{"formula": "gaseous SnF2Cl2", "case": "name: dichlorodifluorotin", "xc": "binary-encounter-Bethe (BEB) theory on Hartree-Fock orbitals with an ωB97M-V threshold", "remark": "not checked against measurements", "total electron impact ionisation cross-section at 15 eV [Å²]": 0.391, "total electron impact ionisation cross-section at 20 eV [Å²]": 2.35, "total electron impact ionisation cross-section at 30 eV [Å²]": 5.74, "total electron impact ionisation cross-section at 50 eV [Å²]": 8.89, "total electron impact ionisation cross-section at 70 eV [Å²]": 9.84, "total electron impact ionisation cross-section at 100 eV [Å²]": 9.90}
{"formula": "O_i in a melt-quenched a-InGaZnO4 model, dT/dt = -270 K/ps during the quench", "case": "at a site where it rests at charge 0 as a peroxide ion, with O bonded to Ga at 1.98 Å, Ga at 2.12 Å, and O bonded to In at 2.09 Å, In at 2.22 Å", "xc": "r2SCAN", "remark": "a learned potential made the glass; not checked against measurements, and a related check on crystals missed; a single hole may be bound too weakly; one site in one model; a lower form of another sort isn't counted", "(0/−) charge transition level below the CBM [eV]": 0.80, "(0/−) charge transition level above the VBM [eV]": 0.44}
{"formula": "the reaction Al(hfac)Cl2* → AlCl2* + hfac* on Al-terminated θ-CuAl2(001)", "case": "hfac: hexafluoroacetylacetonate", "xc": "harmonic transition-state theory on optB88-vdW//rev-vdW-DF2", "remark": "the same calculation in rev-vdW-DF2 missed its lab check on barriers; the surface itself rearranges; DFT didn't follow the whole path", "log10 of the reverse rate constant in s⁻¹ at 300 °C, per site at unit coverages": 3.3}
{"formula": "bixbyite indium oxide", "sg": "Ia-3", "case": "Co incorporated on the In sublattice, charge +1, spin 1/2, on the In site with 6 O at a mean 2.18 Å, about S6 symmetry, nucleus: In with 6 O at 2.17 to 2.21 Å, 5.07 Å from the atom with the most spin, mean of 6 alike", "xc": "PBEsol on HSE06 geometries", "remark": "the isotropic part lacks core polarization", "Fermi contact hyperfine parameter a of ¹¹⁵In [MHz]": -4.16, "b(¹¹⁵In) (A∥ = a + 2b) [MHz]": 0.10}
{"formula": "non-crystalline In-Zn oxide of metal composition In:Zn = 1:1", "case": "O atom (bonded to 3 In; to 4 In without the defect; 1.87 Å from the defect) at an O vacancy (charge +2; the missing O was bonded to 4 In; nearest metals In at 1.8 Å, In at 2.3 Å, In at 2.7 Å, In at 2.7 Å and In at 3.4 Å)", "xc": "r2SCAN", "remark": "not checked against measurements; a learned potential made the glass; the structure isn't a minimum in HSE06; includes a lasting rearrangement of the glass; without the cell's charged background, about 0.2 eV higher per unit of positive charge; with the core hole its sign may differ", "initial-state O 1s core-level shift (CLS) from the mean O binding energy in the defect-free film [eV]": -0.09, "defect-induced initial-state shift in the O 1s binding energy of the same atom [eV]": -0.43}
{"formula": "methylated amorphous SiO2 (a model of SiOCH), with 2.8 Si-CH3 and 1.4 OH per nm²", "case": "reaction O-H* + BuCHCH2 → O-(BuCHCH2·H)* (BuCHCH2 = 1-hexene), 1.45 nm² cell, gas at 10 Pa", "xc": "transition-state theory on HSE06-D3(BJ)//r2SCAN+rVV10", "remark": "r2SCAN+rVV10 missed its lab check on sticking probabilities; one patch of a glass that a learned potential made; the slab may have a lower form", "Arrhenius activation energy of the reaction from the adsorbed state at 250 °C [eV]": 1.90, "lg(k/s⁻¹) for the reaction starting from the adsorbed state, 250 °C": -6.7, "log10 of the back-reaction rate constant in s⁻¹ at 250 °C": -8.6, "log10 γ (γ = reaction probability per collision) at 250 °C": -17.5}
{"formula": "β-Si3N4 (0001) slab with 6.0 surface NH2 and 6.0 surface NH per square nanometer", "case": "etch step (*N)2(*NH)SiF + CHF3(g) → (*N)2SiF2 + *NH(CHF2) (CHF3 breaking the Si-N back bond (to *NH)), 1.50 nm² cell", "xc": "r2SCAN+rVV10", "difference in zero-point energy between the transition state and the adsorbed state (TS minus adsorbed) [eV]": -0.04, "zero-point energy correction to the transition-state energy, relative to the separated reactants [eV]": -0.01, "ZPVE correction to the adsorption energy before reaction [eV]": 0.03, "zero-point contribution to the reaction energy, referenced to the separated reactants and taken to the product [eV]": 0.01}
{"formula": "clean (110) surface of molybdenum", "case": "Cl atom (in Cl3Mo; bonded to Mo, and to Mo of the surface) of the adsorbed product of the step MoCl4* → MoCl3* + Cl* (earlier: MoCl5 dissociates at its bond to Cl), coverage 0.89 per nm²", "xc": "r2SCAN on r2SCAN+rVV10 geometries", "remark": "the product may have lower forms", "ground-state partial charge on Cl from Bader analysis [e]": -0.61, "Bader charge on Cl in the core-hole state, including the charge of the hole [e]": -0.06, "Bader electron gain ΔN of the adsorbate in response to core ionization (overestimates the transferred charge)": 0.72}
{"formula": "gas-phase ligand exchange Rh(C2H4)2Cp + AlCl3 → Rh(C2H4)2Cl + AlCpCl2", "xc": "r2SCAN-D4//ωB97X-D3(BJ)", "remark": "not checked against measurements; a lower saddle may exist", "298 K enthalpy of the transition structure for elementary step 1 of 2 on the singlet PES relative to infinitely separated reactants [kJ mol⁻¹]": -10.3}
{"formula": "In-Ga-Zn oxide (amorphous, 1:3:2 metal atomic ratio)", "case": "O atom (bonded to 2 Ga and 2 Zn at 1.82 to 2.41 Å), defect-free, quenched sample 2", "xc": "HSE06 on r2SCAN geometries", "remark": "such values missed their lab check; a learned potential made the glass", "electric quadrupole coupling constant C_Q of the O-17 nucleus [MHz]": -4.06}
{"formula": "amorphous In-Ga-Zn oxide (In:Ga:Zn = 2:1:1)", "case": "Zn atom (bonded to 4 O at 1.93 to 2.02 Å), defect-free, quenched sample 5", "xc": "LAK on r2SCAN geometries", "remark": "such values missed their lab check; a learned potential made the glass", "⁶⁷Zn NQCC (C_Q) [MHz]": -18.2}
{"formula": "CuCl2(001)", "case": "reaction Cu(DME)* + 2 Cl* → Cu vacancy + CuCl2(DME)(g) (DME = 1,2-dimethoxyethane) at a top Cu atom (originally bonded to 4 Cl), 1.67 nm² cell", "xc": "r2SCAN+rVV10", "remark": "not checked against measurements; a lower magnetic state may exist; a state may be metastable", "energy to desorb the etch product [eV]": 2.22}
{"formula": "CH3 on ethylbenzene-modified Ru(0001) (1.3 ethylbenzene molecules nm⁻²)", "case": "1.59 nm² cell, PhEt: ethylbenzene", "xc": "r2SCAN+rVV10//rev-vdW-DF2", "remark": "the same calculation in rev-vdW-DF2 missed its lab check on clean surfaces; the clean surface's cell may differ in width", "ΔE_ads relative to the clean surface (positive = weaker adsorption) [eV]": 0.20}
{"formula": "an O dangling bond (backed by one Si) near the interface of SiO2 on the polar faces of 4H-SiC", "case": "3.3 Å into the amorphous SiO2 from interface 1, the Si face, (0001), of 4H-SiC against SiO2, total charge 0, reaction: O-H → bare O + H in a nearby bond", "xc": "r2SCAN", "remark": "one path at one site in one model; the bonds that change differ from those named; not checked against measurements", "barrier for the forward reaction [eV]": 2.60, "activation energy of the reverse reaction [eV]": 0.94, "reaction energy ΔEr (EFS − EIS) [eV]": 1.66}
{"formula": "reaction CH2C* → CH2* + C* on Sc/Si-terminated ScSi(010) (axes c < a < b)", "xc": "harmonic transition-state theory on rev-vdW-DF2", "remark": "this method missed its lab check on barriers; the program warned about an electronic state", "base-10 logarithm of the forward reaction rate constant in s⁻¹ at 200 °C": -5.2, "base-10 logarithm of the forward reaction rate constant in s⁻¹ at 300 °C": -1.9, "base-10 logarithm of the forward reaction rate constant in s⁻¹ at 400 °C": 0.3, "log10 of the reverse rate constant in s⁻¹ at 300 °C, per site at unit coverages": 5.8}
{"formula": "gas-phase dissociation GeMe3(OMe) → GeMe2(OMe) + CH3", "xc": "r2SCAN-D4//ωB97X-D3(BJ)", "remark": "not checked against measurements", "bond cleavage energy at 0 K [eV]": 3.12}
{"formula": "HfO2 (hafnium oxide)", "case": "recoiling O atom, monoclinic baddeleyite structure, axes a < b < c, β = 99°, bonded to 4 Hf, 192-atom cell at 0 K, kicked about 3° off [-100], 43° from pointing at a bonded neighbour, on a line that passes 1.2 Å from the O atom 2.2 Å ahead", "xc": "r2SCAN molecular dynamics", "remark": "may be off, as a trajectory didn't conserve energy well", "maximum kinetic energy of any atom other than the PKA at a recoil energy of 20.6 eV [eV]": 2.5}
{"formula": "amorphous In-Ga oxide (In:Ga = 1:2)", "case": "O atom (bonded to 1 In and 2 Ga; 3.56 Å from the defect) at an O vacancy (charge 0; the missing O was bonded to 2 In and 2 Ga; nearest metals Ga at 1.8 Å, In at 1.8 Å, Ga at 2.2 Å, In at 2.8 Å and Ga at 3.5 Å)", "xc": "LAK on r2SCAN geometries", "remark": "such values missed their lab check; a learned potential made the glass; includes a lasting rearrangement of the glass", "electric quadrupole coupling constant C_Q of the O-17 nucleus [MHz]": 4.76}
{"formula": "non-crystalline In-Zn oxide of metal composition In:Zn = 1:5", "case": "O atom (neighbours Zn at 1.94 Å (which has 4 O), Zn at 1.95 Å (4 O), Zn at 1.97 Å (3 O), Zn at 2.01 Å (3 O); 2.65 Å from the defect) at an O vacancy (charge 0; the missing O was bonded to 4 Zn; nearest metals Zn at 1.5 Å, Zn at 1.8 Å, Zn at 2.0 Å, Zn at 2.4 Å and Zn at 3.2 Å)", "xc": "LAK ΔSCF on r2SCAN geometries", "remark": "not checked against measurements; a learned potential made the glass", "core-electron binding energy shift ΔCEBE of O 1s from the O mean in the defect-free film [eV]": 0.15}
{"formula": "RuAl (110) surface, bare before adsorption, with 1.0 × 10¹⁴ N atoms/cm² adsorbed", "case": "1.00 nm² cell", "xc": "r2SCAN+rVV10", "remark": "r2SCAN+rVV10's magnetism here may be an artefact", "initial-state mean Bader charge of the surface aluminum atoms that go on to bond 1 added N [e]": 1.72, "q_Al from Bader analysis, averaged over surface Al with 1 bonded added N, after modification [e]": 2.00, "mean Al–Ru back-bond length before modification, for back bonds that stay intact, surface Al bonded to 1 of the added N [angstrom]": 2.574, "average backbond length to Ru after the modification for surface Al bound to 1 of the added N (intact backbonds only) [angstrom]": 2.589}
{"formula": "m-phase HfO2(010) film between TiN(001) contacts with 7.5 added oxygen atoms per square nanometer", "case": "O atom (bonded to 1 Al at 1.87 Å and 3 Hf at 2.18 to 2.21 Å; bonded to the added Al; 4.4 Å into the monoclinic HfO2(010) from the electrode's outer plane) at Al on Hf's site (3.4 Å into the monoclinic HfO2(010) from the electrode's outer plane) in a stack", "xc": "PBEsol ΔSCF on r2SCAN geometries", "remark": "atoms' shifts narrowly missed their lab check; one small model of the interface", "change in the same atom's O 1s binding energy on introducing the defect [eV]": 0.53, "initial-state contribution to the O 1s core-level shift relative to the same atom without the defect [eV]": 0.37, "final-state (screening) contribution to the O 1s binding energy shift relative to the same atom in the defect-free structure [eV]": 0.16}
{"formula": "bare (0001) surface of α-Al2O3", "case": "surface O atom (bonded to H and 3 Al; 0.1 Å below the adsorbate-free surface's top heavy atom) beside reacted HBr (split into Br (on Al) and H (on O)), coverage 0.73 per nm²", "xc": "r2SCAN ΔSCF on r2SCAN+rVV10 geometries", "remark": "its lab check passed, but had no case like this; other products may be lower", "O 1s binding energy (referenced to the vacuum level of the adsorbate-free surface, calibrated to one measured line) [eV]": 537.94, "O 1s relative binding energy (substrate line set to zero) [eV]": 2.61, "initial-state term of ΔEB(O 1s) relative to the substrate line [eV]": 1.87, "final-state contribution to the O 1s core-level shift relative to the substrate peak [eV]": 0.74}
{"formula": "amorphous In-Ga-Zn oxide (In:Ga:Zn = 3:1:2)", "case": "O atom (neighbours Zn at 1.98 Å (which has 4 O), Zn at 1.99 Å (5 O), In at 2.12 Å (6 O), In at 2.26 Å (5 O)), defect-free, quenched sample 6", "xc": "HSE06 ΔSCF on r2SCAN geometries", "remark": "not checked against measurements; a learned potential made the glass", "core-electron binding energy shift ΔCEBE of O 1s from the O mean in the defect-free film [eV]": 0.00}
{"formula": "AlF3 + SiH3 → AlF2 + SiH3F (abstraction, gas phase)", "xc": "r2SCAN-D4//ωB97X-D3(BJ)", "ΔHr(T = 298 K) [kJ mol⁻¹]": 21.0}
{"formula": "bare copper(111)", "case": "reaction [C4H9S]* + HfI4 → I* + [C4H9S]HfI3 at a full inhibitor layer of butanethiol (bound by BuSH → C4H9S* + ½ H2; 6.1 per nm²), 1.48 nm² cell", "xc": "rev-vdW-DF2//r2SCAN+rVV10", "remark": "not checked against measurements; a higher saddle may lie on the way; a surface atom is drawn up, over an unknown barrier; an inhibitor lifts off the surface, over an unknown barrier; includes a rearrangement of the surface; the top may be a constrained point on the way into the layer", "transition-state energy referenced to the reactants at infinite separation [eV]": 1.80}
{"formula": "the gas-phase reaction SiH3(CF3) → SiH2 + CHF3", "xc": "ωB97M(2)//PBE0-D3(BJ)", "298 K reaction enthalpy [kJ mol⁻¹]": 201.4}
{"formula": "gas-phase reaction Al(N(CH3)2)2(CH3O) → AlH(N(CH3)2)2 + HCHO", "xc": "r2SCAN-D4//PBE0-D3(BJ)", "remark": "the same calculation in ωB97M-V missed its lab check on main-group barriers; the saddle lies below the separated products", "Eyring activation enthalpy at 298 K (single step) [kJ mol⁻¹]": 198.6}
{"formula": "WO2H2⁻(g) → WO2H(g) + H⁻(g)", "xc": "ωB97M-V//ωB97X-D3(BJ)", "remark": "not checked against measurements", "dissociation energy D_0 [eV]": 4.77}
{"formula": "Rh(CH2CHCH2)3* dissociation into Rh(CH2CHCH2)2* and CH2CHCH2* on the Al/Rh-terminated RhAl(110) surface", "xc": "RPBE//rev-vdW-DF2", "remark": "this method puts whole depositions too far uphill", "reaction energy at infinite separation of the adsorbed species [eV]": -1.52}
{"formula": "non-crystalline In-Ga oxide of metal composition In:Ga = 1:5", "case": "O atom (bonded to 3 Ga at 1.86 to 1.95 Å), defect-free, quenched sample 1", "xc": "r2SCAN", "remark": "such values missed their lab check; a learned potential made the glass", "electric quadrupole coupling constant C_Q of the O-17 nucleus [MHz]": 6.15, "quadrupolar asymmetry parameter ηQ": 0.40}
{"formula": "a free-standing (010) film of 4 cation layers cut from non-polar orthorhombic (Pbcn) Hf0.5Zr0.5O2", "case": "indexed on a 4.9 × 5.7 × 5.2 Å cell, Hf and Zr in alternate planes, bare", "xc": "r2SCAN+rVV10", "remark": "not checked against measurements", "average bond length in cation layer 1 from the surface with the higher vacuum level [angstrom]": 2.042, "average bond length in cation layer 2 from the surface with the higher vacuum level [angstrom]": 2.087, "average bond length in cation layer 3 from the surface with the higher vacuum level [angstrom]": 2.088, "average bond length in cation layer 4 from the surface with the higher vacuum level [angstrom]": 2.044}
{"formula": "unsupported (-111) nanosheet comprising 6 cationic layers of m-HfO2 (P21/c)", "case": "bare, doped with 1 Al for Hf and 1 F for O per 44 Å² cell, dopants in the second cation layer", "xc": "r2SCAN+rVV10", "remark": "not checked against measurements", "nearest Al–F separation [angstrom]": 2.32, "avg. bond-vector change (far from dopants) [angstrom]": 0.01}